Computed values

| Formula | Space group | System | Method | Remark | Result |
|---|---|---|---|---|---|
| diamond cubic Si | Fd-3m | Se on Si's site next to a vacancy of Si, net spin 2 μB at charge 0 and 1 μB at charge -1 | r²SCAN | the spin is unsure; one charge would lose its carrier to a band; such values missed their lab check | lattice relaxation energy in charge state 0, starting from the relaxed structure of charge state -1 0.16 eV; HR factor, q = 0, starting at the q = -1 geometry 9.1; accepting-mode phonon energy ħΩ for charge state 0, along the 0/-1 configuration coordinate 18 meV; accepting-mode phonon energy ħΩ for charge state -1, along the 0/-1 configuration coordinate 17 meV; emission FWHM at 0 K for hole capture in charge state -1 0.13 eV |
| non-crystalline In–Ga–Zn oxide with [In]:[Ga]:[Zn] = 1:1:4 | - | Zn atom (bonded to 4 O; 3.80 Å from the defect) at an O vacancy holding one H (charge -1; as H on metal; the missing O was bonded to 1 Ga and 3 Zn; nearest metals Ga at 1.7 Å, Zn at 2.0 Å, Zn at 2.5 Å, Zn at 2.6 Å and Zn at 3.3 Å) | r²SCAN | not checked against measurements; a learned potential made the glass; it may ionize in a larger cell; metals trap two of the electrons, and in HSE06 such forms are almost never as stable as charge +1; includes a lasting rearrangement of the glass; without the cell's charged background, about 0.2 eV higher per unit of positive charge; with the core hole its sign may differ | Zn 1s XPS binding energy shift (initial-state approximation) referenced to the mean of all Zn sites in the defect-free film -0.04 eV; Zn 1s BE shift (initial state only, same atom, defective minus pristine) -0.08 eV |